Computed values

Calculations on Sc2Si5Sb3 (P3m1, no. 156) with r2SCAN+rVV10 yield an average volume per atom of 23.7 A^3/atom. With HSE06, we obtain for Li13Mn4(PO4)3P4 (I-42m, no. 121) an average volume per atom of 12.2 A^3/atom.